Computed values

PBE0 gives CuPt-ordered AlGaAs2 in R3m a calculated energy band gap of 2.5 eV.